Simulation summary

When a neutral Ga$_\text{P}$ center (site 3 of 4) in indium gallium aluminum phosphide InGa$_{3}$Al$_{2}$P$_{6}$ [R3, No. 146] (24-site supercell, all Δμ = 0 relative to the elemental phases) is calculated with PET-OMat-S (machine-learned potential), the E$_{f}$ is 2.46 eV.

We ran vdW-DF2 on a neutral Te vacancy in Cd4TeSe3 [P-43m] (32-atom cell, from the pure elements) (remark: doubtful: it includes the strain energy of another functional's geometry) and found that its E$_{f}$ is 0.49 eV.

We ran DFT-PBEsol on a neutral Ru vacancy (site 7 of 8) in Ru11Rh [Amm2] (36-atom cell, Ru-rich) and found that its E$_{f}$ is 3.01 eV.

When a neutral V$_\text{P}$ center (site 2 of 3) in AlIn$_{4}$P$_{3}$Sb$_{2}$ [Cm, No. 8] (30-site supercell, all Δμ = 0 relative to the elemental phases) is calculated with SevenNet-l3i5+D3(BJ) (machine-learned potential), the E$_{f}$ is 2.09 eV.

We ran DFT-PBEsol on a neutral V$_\text{W}$ center in tungsten sulfide WS$_{3}$ [Imma, No. 74] (in the sulfur-rich limit, using a cell of 32 atoms) and found that its E$_{f}$ is 1.34 eV.

When a neutral N$_\text{i}$ center in osbornite (TiN) (in the titanium-rich limit, using a cell of 32 atoms) is calculated with DFT-PBE (remark: doubtful: it includes the strain energy of another functional's geometry), the E$_{f}$ is 9.16 eV.

When a neutral S vacancy (site 1 of 4) in NbWMo2S8 [Pmm2] (24-atom cell, from the pure elements) is calculated with PBE+D3(BJ), the E$_{f}$ is 3.47 eV.

When a neutral Ge$_\text{Ni}$ center (next to 2 Co, 2 Ge, 2 Ni and 4 Si) in Ni$_{3}$CoGeSi$_{3}$ [Pm, No. 6] (32-site supercell, all Δμ = 0 relative to the elemental phases) is calculated with DFT-PBEsol, the E$_{f}$ is 2.76 eV.

We ran DFT-PBEsol on a neutral Cu-on-Ag antisite in Ta2AgCu3 [P3m1] (24-atom cell, from the pure elements) and found that its E$_{f}$ is -0.03 eV.

When a neutral S$_\text{i}$ center in Mo$_{2}$SBr$_{2}$ [Cmcm, No. 63] (30-site supercell, all Δμ = 0 relative to the elemental phases) is calculated with DFT (LDA) (remark: doubtful: it includes the strain energy of another functional's geometry), the E$_{f}$ is 0.70 eV.

We ran DFT-r2SCAN on a neutral V$_\text{In}$ center in indium gallium antimonide In$_{2}$Ga$_{3}$Sb$_{5}$ [C2, No. 5] (30-site supercell, all Δμ = 0 relative to the elemental phases) and found that its E$_{f}$ is 2.73 eV.

We ran rev-vdW-DF2 on a neutral Mo-on-I antisite in MoAsI [P63mc] (24-atom cell, from the pure elements) and found that its E$_{f}$ is 3.70 eV.